When an orthorhombic Sc2Mo3O12(100) slab (O termination above O and MoO, from the bulk band edges) is calculated with DFT (r2SCAN), the electron affinity χ is 4.52 eV.